Calculated properties

Crystal, Symmetry, System, Theory, Remark, Result
tetragonal Rb3AgBr2, I4/mmm, same cell size and shape as Cs3AgBr2, r2SCANh, -, computed band-gap energy 2.4 eV
orthorhombic PtAg2, Cmcm, -, PET-OMAD-S (machine-learned potential), -, atomic volume 16 A^3/atom
YAuNiGe2, I-4m2, -, DFT (PBEsol), -, bulk resistivity at room temperature 21 micro-ohm cm
monoclinic Cu2CoCrO4, C2/m, -, DFT (PBEsol), -, Hill-averaged shear modulus GH 63.64 GPa; VRH Young's modulus 171.3 GPa; largest local magnetic moment (spin contribution) 2.346 μB; VRH Poisson's ratio 0.346; polycrystalline P-wave velocity 6.574 km s⁻¹; transverse acoustic velocity vT in polycrystalline form 3.190 km s⁻¹
trigonal Pb5SnS5Te, P3m1, "-3% equibiaxial strain in (11-20), other strain components zero", optB88-vdW, -, computed band-gap energy 0.0 eV
hexagonal Sc4InAl, P-6m2, -, DFT-LDA, without LO-TO splitting, ω_max(Γ) 292 cm-1
tetragonal PtCuGa2, I-4m2, -, HSE06 hybrid DFT, -, atomic volume 14 A^3/atom
BeHg2Zn2Se5, I-4m2, +2.4% uniaxial strain along [100], HSE06 hybrid DFT, -, computed band-gap energy 1.3 eV
triclinic CaMg3Sb2N6, P1, -, PET-OMat-S (machine-learned potential), -, formation energy -0.4 eV per atom
KTlAgTaSe4, I222, -, HSE06 hybrid DFT, -, formation energy -0.8 eV per atom
hexagonal KCdSb, P63/mmc, -, r2SCAN meta-GGA, -, formation energy -0.5 eV per atom
hexagonal BaAuSi, P-6m2, -, r2SCAN meta-GGA, -, formation energy -0.7 eV per atom
tetragonal MgK2ZnH4F2, I4/mmm, -, DFT (PBEsol), doubtful, static εr 12
tetragonal Ge3Si, P-4m2, at 2 gigapascals, DFT (PBEsol), without LO-TO splitting, ω_max(Γ) 405 cm-1
monoclinic Cu2CdSiSSe3, Cm, -, DFT (PBEsol), -, transverse acoustic velocity vT in polycrystalline form 2.248 km s⁻¹; Debye temperature (elastic) 272.1 K
Cu5Si, Cmmm, -, r2SCAN meta-GGA, -, formation energy 0.0 eV per atom
tetragonal LaIrAs, I41md, "biaxial ε∥ = -1%, (100) plane", MN15-L, -, D(E) averaged from about 0.2 eV below to about 0.2 eV above EF 0.533 states/eV per atom
hexagonal ZnSc4C2S, P-6m2, -, HSE06 hybrid DFT, -, computed band-gap energy 0.0 eV
Ti4LiCu, Cmmm, -, DFT-LDA, -, D(E) averaged from about 0.2 eV below to about 0.2 eV above EF 0.764 states/eV per atom
In2AlN3, P3m1, -0.5% uniaxial strain along [0001], revM11, -, "computed direct gap Eg,dir 6.816 eV"
rhombohedral TiNbP2, R3m, -, DFT (PBEsol), -, D(E) averaged from about 0.2 eV below to about 0.2 eV above EF 0.628 states/eV per atom; avg. Fermi velocity vF 3.606 10⁵ m/s; Hill-averaged shear modulus GH 89.17 GPa; VRH Young's modulus 227.4 GPa; stiffness matrix element C11 263.3 GPa; stiffness matrix element C12 90.03 GPa
hexagonal Ti2CuAg3, P-6m2, "biaxial ε∥ = -1.5%, (11-20) plane", SevenNet-l3i5 (machine-learned potential), without LO-TO splitting, ω_max(Γ) 223 cm-1
orthorhombic Al4PAs2Sb, Pmm2, -, DFT (PBEsol), -, polycrystalline P-wave velocity 5.770 km s⁻¹; transverse acoustic velocity vT in polycrystalline form 3.232 km s⁻¹; Debye temperature (elastic) 372.8 K
rhombohedral NiCu, R-3m, -, DFT (PBEsol), -, D(E) averaged from about 0.2 eV below to about 0.2 eV above EF 1.107 states/eV per atom; avg. Fermi velocity vF 2.699 10⁵ m/s; spin polarization P close to the Fermi level -59.10 %; largest local magnetic moment (spin contribution) 0.415 μB